Calculated properties

We ran PET-OMat-S (machine-learned potential) on Ni7Pb (space group Fm-3m) and found that its minimum optical phonon frequency ω_min at the Γ point (imaginary modes negative) is 81.23 cm⁻¹.
When SrCa₂Pt₉ (space group R3̄m) is calculated with WC, the mean density of states in a window of roughly ±0.4 eV centred on EF is 0.575 states/eV per atom.
When Pd₇Ge₄ (space group Imm2) is calculated with MACE-MPA-0 (machine-learned potential) (remark: without LO-TO splitting), the highest Γ-point phonon frequency is 226 cm⁻¹.
We ran r2SCAN+rVV10 on PtVMoSe₆ (space group Cm) and found that its E_f is -0.6 eV atom⁻¹.
We ran PBEsol on SnHg2Cd3Se6 (space group C2) and found that its V/N is 23 Å3/atom.
We ran optB88-vdW on YNb2Al4 (space group I4/mmm) and found that its minimum optical phonon frequency ω_min at the Γ point (imaginary modes negative) is 124.1 cm⁻¹.
We ran r2SCAN-L on Hf₂Nb₃N₄ (space group P3̄m1) and found that its mean density of states in a window of roughly ±0.2 eV centred on EF is 0.339 states/eV per atom.
We ran PBEsol on Ta₂MoO₈ (space group Cmmm) and found that its E_f is -2.6 eV atom⁻¹.
We ran rev-vdW-DF2 on LuFeNO (space group P4/mmm) (spins up-down-up-down) and found that its mean density of states in a window of roughly ±0.4 eV centred on EF is 0.709 states/eV per atom, its highest spin magnetic moment among all atomic sites is 3.310 μ_B and its total energy with respect to the ferromagnetically initialised state is 83.62 meV per Fe atom.
We ran DD-r2SCANH on ordered MgS₀.₂₅Se₀.₅Te₀.₂₅ (space group Ama2) and found that its energy at which optical absorption first reaches 10 per micrometre is 5.318 eV, its reflectivity at 589 nm is 12.51 %, its real part of the complex refractive index at 589 nm is 2.095, its imaginary part of the refractive index at 589 nm is 0.000, its real part of the complex refractive index at 193 nm is 3.250 and its imaginary part of the refractive index at 193 nm is 1.336.
We ran r2SCAN on LiFeSe2 (space group P63mc) and found that its net magnetic moment μ is 0.3 μ_B/atom.
We ran HISS on C₆H₄F₈N₂O₆ (space group P1̄) ((100) in-plane biaxial strain of -0.8%) and found that its calculated E_gap is 7.3 eV.
When GaBN2 (space group P-6m2) is calculated with rev-vdW-DF2, the V/N is 12 Å3/atom.
When Sn₂BiSbSe₅ (space group Cmc2₁) is calculated with r2SCAN, the V/N is 30 Å3/atom.
When Ti₆In₂O (space group Fm3̄m) is calculated with r2SCAN, the K0 is 136 GPa.
We ran r2SCAN on CuInCl4 (space group C2/m) and found that its calculated E_gap is 0.9 eV.
When TaVB₄ (space group Pmma) is calculated with r2SCAN, the Debye temperature from elastic constants is 812.3 K.
We ran HSE06 on BiF₃ (space group Fm3̄m) and found that its calculated smallest direct gap is 5.861 eV.
When Co₄Si (space group I4/m) (spin-paired calculation) is calculated with HSE06, the calculated E_gap is 0.0 eV.
When ordered Hf₀.₂₅Ti₀.₇₅Ge (space group Pmmm) (+3.38% [100]/[010] shear strain) is calculated with r2SCAN, the calculated E_gap is 0.0 eV.
We ran PBEsol on PdSn₃P₄ (space group Pc) and found that its calculated E_gap is 0.0 eV.
When LiBaAgHfS₄ (space group P4̄2c) is calculated with PBEsol, the me* is 0.71 m0.
We ran HSE06 on TaTi2 (space group Fd-3m) and found that its net magnetic moment μ is 0.8 μ_B/atom.
We ran PBEsol+SOC on TiNiCo₂ (space group P4/mmm) (2.5 GPa) and found that its mean density of states in a window of roughly ±0.2 eV centred on EF is 0.980 states/eV per atom, its highest spin magnetic moment among all atomic sites is 0.845 μ_B and its highest atom-resolved orbital moment mL in absolute value is 0.046 μ_B.
We ran HSE06+D3(BJ) on C₆H₅N₃OS (space group P2₁) (4 GPa) and found that its calculated E_gap is 3.4 eV.
We ran r2SCAN on Co₄Ag₃In₃Sn₂ (space group R3m) (remark: not the ground state; doubtful: the cell isn't fully relaxed) and found that its net magnetic moment μ is 0.4 μ_B/atom.
When NbOF₂ (space group P4/mmm) is calculated with r2SCAN, the calculated E_gap is 0.0 eV.
When L12 TiCo₃ (space group Pm3̄m) ((110) in-plane biaxial strain of -3%) is calculated with LDA, the mean density of states in a window of roughly ±0.2 eV centred on EF is 1.297 states/eV per atom, the mean Fermi speed is 2.532 10⁵ m/s, the highest spin magnetic moment among all atomic sites is 0.000 μ_B, the total energy per atom referenced to zero strain is 32.74 meV atom⁻¹ and the average in-plane stress (tensile positive) is -17.02 GPa.
We ran LDA on NiCu₂Al₄ (space group Cmmm) (cell parameters taken from IrCu₂Al₄) and found that its mean density of states in a window of roughly ±0.2 eV centred on EF is 0.199 states/eV per atom.
We ran r2SCAN on ordered Mg₀.₈Zn₀.₂Se₀.₂Te₀.₈ (space group Cm) ((001) in-plane biaxial strain of +1.5%) and found that its V/N is 32 Å3/atom.
We ran AM05 on Pd₃Au₂AgIn₂ (space group R3m) and found that its calculated E_gap is 0.0 eV.
When LiIrGe₂O₆ (space group R3) is calculated with PBEsol, the K0 is 162 GPa.